With DFT-r2SCAN, we obtain for a neutral palladium monovacancy (V_Pd) in InPd₂Zr₃ in P4/mmm (24-atom cell) a N(E) within ~0.4 eV of E_F of 0.891 states/eV per atom.
Calculations on the neutral hydrogen interstitial (Hᵢ) in AsCrSe in P2₁3 (24-atom cell) with DFT-PBEsol (remark: doubtful: the result may have an error that comes from the set-up or the analysis) yield a largest on-site spin moment of 2.850 μB.
Calculations on the (112̄0) face of LaSSeTl in R3m (8.6 Å film) with rMS-RPBEl yield an ionisation energy of 4.4 eV.
With HSE06+D3(BJ), we obtain for an atomically thin sheet of S₈Sn₂TaTi in P2/m (2 layers) a calculated E_g of 0.0 eV.
With DFT-HSE06, we obtain for As₂La₃P in Immm (remark: doubtful: the gap is so narrow that the bands may be crossed or inverted) a calculated E_g of 0.0 eV.
With DFT-HSE06, we obtain for AsIn₃PSb in P4̄m2 a calculated widest band gap in the vicinity of the Fermi level of 0.342 eV and a calculated energy separation between the highest filled and lowest empty states of 0.342 eV.
With DFT-HSE06, we obtain for zinc replacing indium (Zn_In) in In₂MgSr₂ in P4/mbm (1 in 12) (remark: doubtful) a N(E) within ~0.4 eV of E_F of 0.627 states/eV per atom.
Calculations on iron replacing aluminum (Fe_Al) (next to 2 As and 2 P) in ordered In₀.₇₅Al₀.₂₅P₀.₆₂₅As₀.₃₇₅ in P1 (1 in 4) with r2SCAN+rVV10 (remark: doubtful: it includes the strain energy of another functional's geometry) yield a ΔE_sub of 2.0 eV.
Calculations on the (001) face of Bi₃Sr₂ in Pnna (6.6 Å film) with r2SCAN+rVV10 yield a N(E) within ~0.2 eV of E_F of 0.586 states/eV per atom.
Calculations on a neutral zirconium monovacancy (V_Zr) in NbSi₂Zr₂ in P4/mbm (30-atom cell) with DFT-r2SCAN yield a N(E) within ~0.4 eV of E_F of 0.523 states/eV per atom.
Calculations on a neutral Ga-on-Zr antisite in Zr3RhGa5 in P31m (27-atom cell) with DFT-PBEsol yield a N(E) within ~0.4 eV of E_F of 0.429 states/eV per atom.
With DFT-r2SCAN, we obtain for Au₃In₄Sb₂ in P3m1 a unit cell dimension a of 4.628 angstrom and a unit-cell parameter c of 11.98 angstrom.
With PET-MAD-S 1.6 (machine-learned potential), we obtain for CuGaPt₄ in C2/m a bulk modulus K of 199 GPa.
Calculations on As₂Sc₇Te₂ in Imm2 with r2SCAN+SOC (remark: doubtful: the average over energy may be far from the value at the Fermi level itself, and can even change the other way) yield a N(E) within ~0.4 eV of E_F of 0.864 states/eV per atom.
With mBEEF, we obtain for the (112̄0) face of KRhSe₂ in R3m (5.7 Å film) a conduction band minimum below the vacuum level of 3.6 eV.
Calculations on the (100) face of Cu₂O₈Ru₃ in C2/m (9.4 Å film) with r2SCAN+rVV10 yield a N(E) within ~0.2 eV of E_F of 0.349 states/eV per atom, a spin polarization near E_F of -66.58 % and a largest on-site spin moment of 1.176 μB.
Calculations on the (100) surface of CaGa2SiN4 in I-42m (4.9 Å film) with HISS+SOC yield a conduction band minimum below the vacuum level of 4.2 eV.
With DFT-r2SCAN, we obtain for silver replacing magnesium (Ag_Mg) in Cu₂Mg in P6₃/mmc (1 in 12) a unit cell dimension a of 4.922 angstrom, a unit-cell parameter c of 7.994 angstrom, a doped-site bond distance d_avg, averaged over the 16 nearest neighbours of 2.899 angstrom and a volume change per atom of -0.407 %.
Calculations on lead replacing germanium (Pb_Ge) (site 2 of 6) in ordered GeS₀.₃₇₅Se₀.₃₇₅Te₀.₂₅ in Cm (1 in 16) with DFT-HSE06 yield a calculated widest band gap in the vicinity of the Fermi level of 1.226 eV and a calculated energy separation between the highest filled and lowest empty states of 1.226 eV.
Calculations on Lu₃Ni₂Ru₄Y₃ in I4/mmm with vdW-DF2 yield a N(E) within ~0.4 eV of E_F of 0.510 states/eV per atom.
With r2SCAN-L, we obtain for the (0001) face of Ga₈MgNi₆ in R3̄ (9.6 Å film) (remark: doubtful: it includes the strain energy of another functional's geometry) a surface energy of 1.4 J/m^2.
With MEAM (force field), we obtain for the (110) face of Co₄Ni in I4/m (7.7 Å film) a surface energy of 2.1 J/m^2.
With r2SCAN-L, we obtain for a neutral Ru-on-Sc antisite (next to 4 Pt and 4 Ru) in Sc3Ru2Pt in P-3m1 (36-atom cell) a N(E) within ~0.4 eV of E_F of 0.477 states/eV per atom.
With DFT-PBEsol, we obtain for Sn substituting for Al (next to 10 Al and 3 Co) in Co2Al5 in P63/mmc (1 in 20) a N(E) within ~0.4 eV of E_F of 0.291 states/eV per atom.
Calculations on the (001) face of FePt₂ in I4₁/amd (23.0 Å film) with DFT-r2SCAN yield a surface energy of 2.4 J/m^2.
With DFT-HSE06, we obtain for the (010) face of Ga₅Ge in Cmmm (17.9 Å film) a calculated E_g of 0.0 eV.
Calculations on arsenic replacing tellurium (As_Te) (site 1 of 3) in MgTe in R3m (1 in 21) with DFT-r2SCAN yield a net magnetic moment of the simulation cell (spin only) of 1 μB and a largest on-site spin moment of 0.397 μB.
Calculations on Hf₂MoSi₂Ti in P2₁/m with DFT-PBEsol yield a volume per atom of 16 Å³ per atom.
Calculations on Al₈CoIrPt₄ in C2/m with MACE-MPA-0 (machine-learned potential) yield a bulk modulus K of 169 GPa.
With DFT-PBEsol, we obtain for a (010)-oriented film of CuTeY₂ (about 11 Å thick (on the ordered crystal's own axes)) a unit cell dimension a of 4.027 angstrom, a b-axis lattice constant of 4.330 angstrom, a mean distance to the closest neighbouring atom of 2.851 angstrom and a separation of the outermost nuclei along the surface normal of 8.961 angstrom.
Calculations on an atomically thin sheet of As₂OS₂ in P1 (1 layer) with r2SCAN+D3(BJ) yield an energy of cleavage of 0.3 J/m^2.
With evGW@r2SCAN, we obtain for a neutral tellurium antisite on the iodine site (Te_I) in BiIO₃Te in P2₁/c (24-atom cell) a calculated energy separation between the highest filled and lowest empty states of 2.033 eV.